Simulation summary

formula; space group; case; experiment; theory; remark; result
Ca2TiO4; Fd-3m; (210) surface; -; DFT (r2SCAN); -; surface energy 1.10 J/m²
Eu₃Pt₇B₂; R3̄m, no. 166; -; -; DFT (r2SCAN); -; "maximum atomic magnetic moment μ_max 6.82 μB; μ_0M_s 1.19 T; magnitude of the spin polarisation of the Fermi-level density of states 64 %; energetic preference for ferromagnetism over the lowest-lying alternative ordering 14 meV per magnetic atom"
MgCoFe₄O₈; R3m, no. 160; -; -; r²SCAN+U; -; magnetic moment 0.50 μB/atom
Ag2PdI6; P-31m; -; -; hybrid DFT (HSE06); -; calculated minimum direct band gap 0.57 eV
NbSiSe₂Br₆; P1, no. 1; -; -; hybrid DFT (HSE06); -; calculated minimum direct band gap 1.92 eV
Ag₂AuSbS₃; Cc, no. 9; -; -; r²SCAN+rVV10; -; formation energy from the elements -0.19 eV atom⁻¹
Rb₃Mn₂Cl₇; I4/mmm, no. 139; -; ordered moment = 4.2 μB (Sr3Ti2O7 type, for Mn, along c, grown from the melt, neutron diffraction); r²SCAN+rVV10; -; "maximum atomic magnetic moment μ_max 4.37 μB; μ_0M_s 0.00 T; energetic preference for ferromagnetism over the lowest-lying alternative ordering -63 meV per magnetic atom"
RbCr₂SbO₆; Cmcm, no. 63; -; -; r²SCAN+U; -; magnetic moment 0.00 μB/atom
Y₃NiAl₃Si₂; P6̄2m, no. 189; -; -; DFT-PBE; -; magnetic moment 0.00 μB/atom
K₂TlBi; Fm3̄m, no. 225; -; -; r²SCAN+rVV10; -; "mass density 5.76 g/cm³; E_coh 2.01 eV atom⁻¹"
NaPF₆; R3̄, no. 148; -; -; DFT (r2SCAN); -; "G 10.9 GPa; elastic modulus (E) 25 GPa"
RbAuSb; Cmcm, no. 63; -; -; DFT (r2SCAN); -; magnetic moment 0.00 μB/atom
Cr₅O₉Cl₆; R3, no. 146; -; -; r²SCAN+rVV10; -; formation energy from the elements -1.64 eV atom⁻¹
Y₃AlI₃; P3̄1m, no. 162; -; -; DFT (r2SCAN); -; formation energy from the elements -1.02 eV atom⁻¹
Mn₂Tc₃O₈; C2/m, no. 12; -; -; r²SCAN+U; -; "mass density 5.86 g/cm³; energy relative to competing phases 14 meV per atom"
Ba₂GdTaO₆; I4/m, no. 87; -; -; DFT-PBE; -; mean atomic volume 15.6 Å3/atom
U4Ru7Si6; Im-3m; -; -; DFT-PBE; -; "mass density 11.09 g/cm³; energy relative to competing phases -19 meV per atom; E_coh 6.51 eV atom⁻¹; N(E_F) 1.11 per eV per atom"
CuAuSn; I4/mmm, no. 139; -; -; DFT (r2SCAN); -; magnetic moment 0.00 μB/atom
KPb₂FeO₆; Pm, no. 6; -; -; r²SCAN+U; -; "mass density 5.65 g/cm³; energy relative to competing phases 90 meV per atom"
LiTaW₃B₅; P1̄, no. 2; -; -; DFT-PBE; -; "mass density 12.70 g/cm³; energy relative to competing phases 25 meV per atom; E_coh 7.05 eV atom⁻¹"
Cs2GeI2Br4; I4/mmm; -; -; r²SCAN+rVV10; -; formation energy from the elements -1.18 eV atom⁻¹
BPS4; I-4; -; -; r²SCANh; -; formation energy from the elements -0.36 eV atom⁻¹
Rb₂Sr(TeO₃)₂; R3̄m, no. 166; -; -; r²SCAN+rVV10; -; formation energy from the elements -1.86 eV atom⁻¹
NaTiCl₄; P2₁/c, no. 14; -; -; r²SCAN+U; the magnetic order is undecided; magnetic moment 0.17 μB/atom
Na₃MgNbO₅; P1̄, no. 2; -; -; a learned potential, on a structure that the potential relaxed and DFT didn't; -; "mean atomic volume of the structure optimised with a machine-learned potential and not with DFT 11.17 Å3/atom; MLFF formation energy E_form of the MLFF-optimised structure without DFT re-optimisation -2.546 eV atom⁻¹; MLP-predicted formation energy with respect to competing phases for a structure relaxed by the MLP only, without DFT 40 meV per atom"
PtIBr; P2₁/c, no. 14; -; -; hybrid DFT (HSE06); -; "calculated minimum direct band gap 2.42 eV; calculated E_g^SOC 2.21 eV"
CsHgSbS₃; Cmc2₁, no. 36; -; -; r²SCAN+rVV10; -; magnetic moment 0.00 μB/atom
Ca₇Mg₃O₁₀; P1, no. 1; -; -; r²SCAN+U; -; mean atomic volume 12.6 Å3/atom
TlC₄F; P1, no. 1; -; -; r²SCAN+rVV10; -; formation energy from the elements -0.57 eV atom⁻¹
Li₄NiN₂; Immm, no. 71; -; -; DFT (r2SCAN); -; magnetic moment 0.00 μB/atom
LaThTaO₆; Cmc2₁, no. 36; -; -; DFT (r2SCAN); -; "mass density 8.41 g/cm³; energy relative to competing phases 18 meV per atom; E_coh 7.60 eV atom⁻¹"
KAlF₄; P4/mmm, no. 123; -; -; DFT (r2SCAN); -; formation energy from the elements -3.64 eV atom⁻¹